Crystal; Space group; Case; Theory; Remark; Result
O interstitial near the amorphous HfO2/amorphous In2O3 interface; -; distance to interface 2 = 5.0 Å, in a-In2O3, local coordination 2 In + 1 O at q = +2, 3 In at q = -2; HISS; "one site in one model; includes a wider rearrangement of the stack; the defect moves or rebonds away from this site; not converged with the cell's size; its depth differs with its charge; the same calculation in HSE06 missed its lab check"; transition level above valence band of amorphous In2O3 (+2/0) 1.75 eV
gaseous Cd(OH)2; -; name: dihydroxocadmium; G0W0@ωB97X-D3(BJ)//ωB97X-D3(BJ); not checked against measurements; binding energy of occupied level 8 (counted from the highest, with levels of like energy grouped) 29.6 eV
gaseous HfH4; -; name: hafnium tetrahydride; binary-encounter-Bethe (BEB) theory on G0W0 levels//ωB97X-D3(BJ); not checked against measurements; "peak total electron-impact ionization cross section 6.92 Å²; electron energy at the peak of the ionization cross section 60 eV"
MgO; Fm-3m; B on Mg's site next to Sc on Mg's site, charge +1, Cs symmetry, local vibrational mode: the 3rd highest of 3; HSE06 at r2SCAN's lattice; its lab check passed, but had no case like this; harmonic wavenumber 788 cm-1
a 4-atom Sb cluster on bare wurtzite ZnO(10-10); -; unreacted with the surface; HSE06+D3(BJ)//r2SCAN+rVV10; "the same calculation in r2SCAN+rVV10 missed its lab check; the flat form isn't level"; energy of the heaped or upright form less the flat-lying form 0.46 eV
the reaction SiClF2* → SiClF* + F* on Si/Ti-terminated Ti5Si3(0001); -; -; harmonic transition-state theory on optB88-vdW//rev-vdW-DF2; "the same calculation in rev-vdW-DF2 missed its lab check on barriers; the program warned about an electronic state; no saddle was found on the path"; "log10 of the forward rate constant in s⁻¹ (200 °C) 8.6; log10 of the forward rate constant in s⁻¹ (300 °C) 9.6; log10 of the forward rate constant in s⁻¹ (400 °C) 10.3; log10 of the backward rate constant in s⁻¹ (300 °C, per site at unit coverages) 0.8"
α-Al2O3; R-3c; La on Al's site next to Y on Al's site, charge +1, spin 1/2, about C1 symmetry, nucleus: La with 10 O at 2.15 to 3.01 Å, part of the defect, 4.1 Å from the atom with the most spin; r2SCAN on HSE06 geometries; -; net spin on the atom (in its Voronoi cell) 0.037 electrons
orthorhombic Pmc2₁ MgZnO2 with In at 2.6×10²¹ cm⁻³ on 12.5% of Mg sites; -; long-range-ordered alloy, regularly spaced neutral dopants, constrained to the pristine r2SCAN cell, no SO coupling; DFT-r2SCAN; the same calculation in HSE06 missed its lab check; theoretical change in the band gap on doping (between the host-like band edges) -0.438 eV
gaseous CH3CHF2; -; name: 1,1-difluoroethane; binary-encounter-Bethe (BEB) theory on G0W0 levels//ωB97X-D3(BJ); not checked against measurements; electron energy at the peak of the ionization cross section 100 eV
diamond cubic silicon; Fd-3m; bismuth at a substitutional site, charge 0, spin 1/2, about Td symmetry, nucleus: Si with 4 Si at 2.36 Å, 6.8 Å from the atom with the most spin, mean of 4 alike; DFT-HSE06; "the cell is far too small for this state; the isotropic part lacks core polarization"; "isotropic ²⁹Si hyperfine coupling a -6.46 MHz; axial ²⁹Si hyperfine coupling b (A∥ = a + 2b) -0.13 MHz"
In-Ga-Zn oxide (amorphous, 2:1:1 metal atomic ratio); -; "O atom (bonded to 1 In, 1 Ga and 2 Zn; 3.00 Å from the defect) at an O vacancy with one H 2.3 Å away (charge -1; as H on metal; the missing O was bonded to 1 In, 1 Ga and 1 Zn; the metals nearest to the vacant site are Ga at 1.6 Å, In at 1.8 Å, Zn at 2.6 Å, Zn at 2.9 Å and Ga at 3.4 Å)"; DFT-r2SCAN; "not checked against measurements; a learned potential made the glass; metals trap two of the electrons, and in HSE06 such forms are almost never as stable as charge +1; without the cell's charged background, about 0.2 eV higher per unit of positive charge; with the core hole its sign may differ"; "initial-state O 1s binding-energy shift (relative to its element's mean in the defect-free film) 0.08 eV; initial-state O 1s binding-energy shift (relative to the same atom without the defect) 0.16 eV"
uncovered (111) face of In2O3 in its bixbyite form; -; Hf atom (bonded to 3 N and 5 C, and to O of the surface) of intact adsorbed HfCp(NMe2)3, surface concentration Γ = 0.56 nm⁻²; r2SCAN on r2SCAN+rVV10 geometries; at best metastable, as a reacted form is lower; "Bader charge of Hf (ground state) 2.35 e; Bader charge of Hf (with the core hole, counting its charge) 2.29 e; adsorbate's gain of Bader electrons with the core hole (which overstates the charge transfer) 0.26"
In-Ga-Zn oxide (amorphous, 1:4:1 metal atomic ratio); -; O atom (bonded to 1 In, 1 Ga and 2 Zn at 1.82 to 2.24 Å), quenched structure 6, no defects; DFT-r2SCAN; "such values missed their lab check; a learned potential made the glass"; "quadrupole coupling C_Q of ¹⁷O -2.01 MHz; field-gradient asymmetry η 0.60"
cubic molybdenum (Mo); Im-3m; (100) cleavage through a layer of substitutional Ge on Mo sites, 2.52 Ge atoms/nm² (1 per 4 primitive surface cells), charge-neutral supercell, cleaved between atomic layers 1.58 Å apart; RPBE on rescaled r2SCAN geometries; "not checked against measurements; may be of another magnetic state"; "change in the rigid work of separation per Ge atom (from the pure crystal's) -2.11 eV; peak traction (in rigid separation, estimated at r2SCAN's peak opening) 34.0 GPa; relative change in the peak traction (from the pure crystal's, estimated at r2SCAN's peak opening) -8.6 %"
bond scission N2H4(a) → NH2NH(a) + H(a) on Ru(10-15) with an ethylbenzene adlayer of 1.8 molecules/nm²; -; 1.69 nm² cell, PhEt: ethylbenzene; rev-vdW-DF2; "this method missed its lab check on clean surfaces' barriers; any barrier to entering the layer is left out"; energy of the transition state relative to the gas-phase reactant -0.81 eV
N on O's site near the interface of Al2O3 on Al0.25Ga0.75N(0001); -; 0.7 Å into the amorphous Al2O3 from interface 1, the Ga face, (0001), of Al0.25Ga0.75N against Al2O3, at a site bonded to 2 Al + 1 Ga; DFT-HSE06; "one site in one model; this method missed its lab check"; "effective correlation energy U (charge +1) 0.75 eV; effective correlation energy U (charge 0) 1.10 eV"
In-Ga-Zn oxide (amorphous, 5:1:3 metal atomic ratio); -; "Zn atom (bonded to 4 O; 2.63 Å from the defect) at interstitial H (charge -1; as H on metal; nearest metals In at 2.0 Å, In at 2.0 Å, Zn at 2.6 Å, Zn at 3.0 Å and Ga at 3.2 Å)"; LAK on r2SCAN geometries; "such values missed their lab check; a learned potential made the glass; usually not the lowest form at this charge"; quadrupole coupling C_Q of ⁶⁷Zn 14.9 MHz
zinc-blende cadmium telluride; F-43m; palladium substitutional on cadmium; DFT-HSE06; "spin-orbit coupling matters here, and is left out; less sure for a partly filled d or f shell; a charge may not be stable"; "transition level above valence band (-1/-2) 1.57 eV; transition level below conduction band (-1/-2) 0.01 eV"
amorphous Si3N4 with 4.3 NH2 and 4.3 NH per nm²; -; "band of the C-H stretch of CH3 bonded to N (the 2nd highest in wavenumber of 3 such; one mode per cell) at the reacting site after the step N-H* + Hf(NMe2)4 → N-Hf(NMe2)3* + HNMe2, 1.2 nm² cell"; DFT-PBEsol; "not checked against measurements; one small patch, and a learned potential made the glass; the product may have lower forms"; infrared intensity (per cell, field normal to the surface) 1.0 km/mol
N diffusion along the fcc-Rh (001) Σ5 twist grain boundary; -; -; DFT-r2SCAN; this method missed its lab check; "energy of the substitutional N above the most stable state of N there 0.60 eV; energy of the interstitial N above the most stable state of N there 0.00 eV"
dissociation of adsorbed SiHCl3 into SiHCl2* and Cl* on Si-terminated CoSi2(111) bearing 6.3 CH2CHCH2 per nm²; -; cell cross-section 1.12 nm^2; rev-vdW-DF2; "the surface itself rearranges; the search may have missed a lower arrangement of the layer; the barrier may be too low, as DFT didn't follow the whole path"; "Cl-Si distance in the transition state (breaking bond) 2.83 Å; magnitude of the transition state's imaginary frequency (rigid slab) 119 cm-1; net Bader charge on the adsorbate in the transition state -0.52 e; zero-point correction to the forward barrier -0.05 eV"
NiAl; Pm-3m; V migration by the vacancy mechanism, on Al's site, paired with a vacancy of Al; DFT-r2SCAN; "not checked against measurements; activation energies built on it missed their lab check"; "migration barrier (in all three dimensions) 2.16 eV; top of the highest hop in which the guest moves (above the lowest guest-vacancy pair) 2.16 eV"
bilayer of SnSSe (S-Sn-Se from the bottom) on GaSe in AbbA AbC stacking; -; stacking sequence read from the bottom up, capital letters denote anions, lattice-matched by strain; optB86b-vdW; not checked against measurements; electrostatic potential step (vacuum above minus below) 266.6 mV
amorphous Ga2O3 with one O atom replaced by Cl; -; O site, first coordination shell in the undefected structure: 3 Ga at 1.83, 1.91, 1.92 Å; DFT-r2SCAN; "a learned potential made the glass; not checked against measurements; one site in one model; may include the glass's own relaxation"; Fermi level, counted upwards from the conduction band minimum, at which the ion takes two electrons and parts into a neutral O vacancy and a distant ion (charge +1) 0.04 eV
In-Zn-O in the amorphous phase (In:Zn at. ratio 1:5); -; "O atom (bonded to 1 In and 3 Zn; 3.74 Å from the defect) at an O vacancy holding one H (charge -1; as H on metal; the missing O was bonded to 1 In and 3 Zn; nearest metals Zn at 1.7 Å, Zn at 1.9 Å, In at 2.1 Å, Zn at 2.6 Å and Zn at 2.9 Å)"; HSE06 on r2SCAN geometries; "such values missed their lab check; a learned potential made the glass; it may ionize in a larger cell; metals trap two of the electrons, and in HSE06 such forms are almost never as stable as charge +1"; quadrupole coupling C_Q of ¹⁷O 2.14 MHz
SnF4 bulk phase; I4/mmm; etch reaction SnF4(s) + 2 CH3COOH(g) → SnF2(CH3COO)2(g) + 2 HF(g); HSE06-D3(BJ)//r2SCAN+rVV10; only r2SCAN+rVV10 has a lab check's verdict; overall reaction energy per atom removed 1.10 eV
adsorbate-free rutile-type TiO2(110); -; ordered monolayer of the sulfonic acid C8H18O3S (R-SO3H → RSO3* + H*, R = octyl, H* on a surface anion); optB88-vdW on rev-vdW-DF2 geometries; "not checked against measurements; sensitive to the slab's thickness; a small difference, which magnifies errors; at one density or more, not every molecule is bonded to the surface; at one density or more, protons moved, so the layer isn't quite the equation's product"; reaction energy per added molecule (on going from 3.49 to 5.23 per nm², negative if favourable) -1.7 eV
In-Ga-Zn oxide (amorphous, 1:3:6 metal atomic ratio); -; "O atom (bonded to 2 In and 2 Zn; 2.80 Å from the defect) at an O vacancy holding one H (charge +1; as H on metal; the missing O was bonded to 3 In and 1 Zn; nearest metals In at 2.2 Å, In at 2.5 Å, Zn at 2.5 Å, In at 2.5 Å and In at 3.0 Å)"; DFT-r2SCAN; "not checked against measurements; a learned potential made the glass; without the cell's charged background, about 0.2 eV higher per unit of positive charge; with the core hole its sign may differ"; "initial-state O 1s binding-energy shift (relative to its element's mean in the defect-free film) -0.17 eV; initial-state O 1s binding-energy shift (relative to the same atom without the defect) 0.10 eV"
otherwise clean Si(111)-2×2 with adatoms; -; reaction Br* + H* → HBr(g) (recombinative desorption) at an adatom and the nearest rest atom (Ge-Br and Ge-H), slab area 1.54 nm² per cell; RPBE//r2SCAN+rVV10; not checked against measurements; reaction energy (to the separated products) 1.37 eV
Ga-Zn-O in the amorphous phase (Ga:Zn at. ratio 1:5); -; "Zn atom (bonded to 4 O; 3.44 Å from the defect) at interstitial H (charge -1; as H on metal; nearest metals Zn at 1.7 Å, Zn at 1.8 Å, Zn at 2.8 Å, Zn at 3.3 Å and Zn at 3.4 Å)"; DFT-r2SCAN; "not checked against measurements; a learned potential made the glass; usually not the lowest form at this charge; without the cell's charged background, about 0.2 eV higher per unit of positive charge; with the core hole its sign may differ"; "initial-state Zn 1s binding-energy shift (relative to its element's mean in the defect-free film) 0.04 eV; initial-state Zn 1s binding-energy shift (relative to the same atom without the defect) -0.10 eV"
hexagonal vanadium disilicide (VSi2); P6222; unsupported nanowire of diameter 0.61 nm with its axis along [0001], made, modeled as a periodic V5Si10 cell of 15 atoms; RPBE on rescaled r2SCAN geometries; "partly reconstructed from the ideal cut; functionals differ widely on its moments; its moments gain little, and may vanish with more k-points"; density of states at the Fermi level 0.608 states/(eV atom)
B diffusion along the Σ19 (116)[1-10] symmetric tilt grain boundary in bcc W; -; -; RPBE; the same calculation in r2SCAN missed its lab check; "energy of the substitutional B above the most stable state of B there 1.01 eV; energy of the interstitial B above the most stable state of B there 0.00 eV"